First-principles data

| crystal | symmetry | theory | energy at which direct absorption first reaches 1 per micrometre [eV] | calculated absorption threshold measured from the band-gap energy [eV] | energy at which direct absorption first reaches 10 per micrometre [eV] | α_direct at λ = 589 nm [per μm] | theoretical maximum power conversion efficiency of a 0.5 μm thick solar cell from direct absorption [%] |
|---|---|---|---|---|---|---|---|
| trigonal NiMn(SeO4)2 | No. 164 | r2SCAN+U shifted to the HSE06 gap | 4.78 | 0.66 | 5.05 | 0.00 | 0.0 |